Relaxed structures from a DFT study of these cases:
- Sc in place of one Ti atom 1.0 Å below the Si-terminated C54-TiSi2(111) surface; axes a < b < c
- Sc in place of one Ti atom 1.8 Å below the Si-terminated C54-TiSi2(111) surface; axes a < b < c
- Sc in place of one Ti atom 4.7 Å below the Si-terminated C54-TiSi2(111) surface; axes a < b < c

They can include metastable forms, forms that only their symmetry keeps from distorting, and reference structures, such as a clean host or a free molecule. Many lattices were held, and may come from another functional. Learned potentials proposed many of the starting structures, and made any amorphous part.

A slab (1 Sc, 36 Si and 17 Ti atoms), relaxed in rev-vdW-DF2 with the first 15 atoms held:
54
Lattice="7.6399 0 0 -3.5942 8.9087 0 0 0 24.4" pbc="T T F"
Si 1.923 2.756 5.5
Si -1.822 5.725 5.5
Si 2.073 8.695 5.5
Si 4.988 2.775 6.434
Si 1.243 5.744 6.434
Si -2.502 8.714 6.434
Ti 3.425 0.784 6.756
Ti -0.319 3.754 6.756
Ti 3.576 6.724 6.756
Ti 6.49 0.804 7.689
Ti 2.746 3.773 7.689
Ti -0.999 6.743 7.689
Si 1.183 1.783 8.011
Si 5.079 4.752 8.011
Si 1.334 7.722 8.011
Si 4.26 1.827 8.929
Si 0.514 4.796 8.925
Si 4.408 7.77 8.93
Si -1.103 2.857 9.216
Si 2.79 5.829 9.21
Si -0.954 8.801 9.214
Si 1.945 2.855 10.145
Si -1.797 5.824 10.134
Si 2.092 8.806 10.143
Ti 0.388 0.864 10.52
Ti 4.283 3.838 10.497
Ti 0.538 6.803 10.494
Ti 3.432 0.905 11.434
Ti -0.311 3.871 11.422
Ti 3.582 6.853 11.412
Si 5.782 1.844 11.748
Si 2.033 4.819 11.71
Si -1.714 7.778 11.704
Si 1.242 1.921 12.71
Si 5.144 4.888 12.682
Si 1.387 7.846 12.691
Si 3.512 2.944 12.976
Si -0.231 5.902 12.964
Si 3.665 8.885 13.008
Si -0.904 8.853 13.741
Si -1.077 2.986 13.803
Si 2.85 5.917 13.755
Ti 5 0.96 14.339
Ti 1.285 3.945 14.33
Ti -2.458 6.894 14.353
Ti 4.349 4.075 15.1
Ti 0.628 6.902 15.117
Sc 0.459 1.053 15.378
Si 2.919 7.939 15.397
Si 2.88 2.146 15.502
Si -0.953 5.035 15.485
Si 2.674 5.645 16.134
Si -0.769 8.745 16.108
Si 6.272 2.764 16.195

A slab (1 Sc, 36 Si and 17 Ti atoms), relaxed in rev-vdW-DF2 with the first 15 atoms held:
54
Lattice="7.6399 0 0 -3.5942 8.9087 0 0 0 24.4" pbc="T T F"
Si 1.923 2.756 5.5
Si -1.822 5.725 5.5
Si 2.073 8.695 5.5
Si 4.988 2.775 6.434
Si 1.243 5.744 6.434
Si -2.502 8.714 6.434
Ti 3.425 0.784 6.756
Ti -0.319 3.754 6.756
Ti 3.576 6.724 6.756
Ti 6.49 0.804 7.689
Ti 2.746 3.773 7.689
Ti -0.999 6.743 7.689
Si 1.183 1.783 8.011
Si 5.079 4.752 8.011
Si 1.334 7.722 8.011
Si 4.258 1.829 8.93
Si 0.513 4.795 8.927
Si 4.409 7.768 8.927
Si -1.104 2.856 9.217
Si 2.79 5.827 9.213
Si -0.951 8.798 9.216
Si 1.945 2.861 10.145
Si -1.799 5.824 10.136
Si 2.098 8.798 10.143
Ti 0.393 0.863 10.512
Ti 4.285 3.836 10.508
Ti 0.541 6.801 10.503
Ti 3.431 0.913 11.428
Ti -0.311 3.886 11.417
Ti 3.58 6.849 11.413
Si 5.786 1.85 11.723
Si 2.038 4.815 11.734
Si -1.717 7.775 11.704
Si 1.242 1.923 12.715
Si 5.133 4.889 12.698
Si 1.377 7.853 12.698
Si 3.492 2.96 13.009
Si -0.228 5.907 12.995
Si 3.676 8.862 12.999
Si -1.035 2.992 13.746
Si -0.938 8.855 13.723
Si 2.855 5.934 13.773
Ti 1.27 3.958 14.351
Ti -2.455 6.887 14.354
Sc 5.019 0.985 14.525
Ti 0.507 1.01 15.151
Ti 4.394 4.016 15.159
Ti 0.653 6.964 15.153
Si -0.922 5.102 15.523
Si 3.022 7.959 15.522
Si 2.738 2.195 15.593
Si -1.033 2.805 16.107
Si 2.733 5.642 16.14
Si -0.945 8.724 16.086

A slab (1 Sc, 36 Si and 17 Ti atoms), relaxed in rev-vdW-DF2 with the first 15 atoms held:
54
Lattice="7.6399 0 0 -3.5942 8.9087 0 0 0 24.4" pbc="T T F"
Si 1.923 2.756 5.5
Si -1.822 5.725 5.5
Si 2.073 8.695 5.5
Si 4.988 2.775 6.434
Si 1.243 5.744 6.434
Si -2.502 8.714 6.434
Ti 3.425 0.784 6.756
Ti -0.319 3.754 6.756
Ti 3.576 6.724 6.756
Ti 6.49 0.804 7.689
Ti 2.746 3.773 7.689
Ti -0.999 6.743 7.689
Si 1.183 1.783 8.011
Si 5.079 4.752 8.011
Si 1.334 7.722 8.011
Si 4.275 1.845 8.907
Si 0.514 4.803 8.933
Si 4.404 7.761 8.934
Si -1.093 2.862 9.227
Si 2.796 5.823 9.227
Si -0.973 8.779 9.189
Si 1.917 2.903 10.127
Si 2.129 8.783 10.135
Si -1.807 5.832 10.15
Ti 0.401 0.866 10.525
Ti 4.295 3.836 10.528
Ti 0.543 6.804 10.525
Sc 3.441 0.92 11.44
Ti -0.31 3.914 11.439
Ti 3.581 6.839 11.443
Si 5.841 1.87 11.759
Si 2.035 4.817 11.751
Si -1.732 7.758 11.76
Si 5.142 4.905 12.734
Si 1.217 1.946 12.752
Si 1.417 7.832 12.757
Si -0.226 5.913 13.043
Si 3.669 8.876 13.018
Si 3.519 2.987 13.06
Si -1.042 2.976 13.788
Si 2.855 5.916 13.786
Si -0.906 8.871 13.826
Ti 5.027 0.986 14.391
Ti 1.281 3.955 14.417
Ti -2.47 6.903 14.411
Ti 0.485 1.028 15.173
Ti 4.387 4.013 15.197
Ti 0.636 6.969 15.191
Si 2.8 2.109 15.541
Si -0.937 5.077 15.541
Si 2.948 8.048 15.513
Si 6.517 2.738 16.145
Si 2.764 5.719 16.149
Si -0.978 8.684 16.184
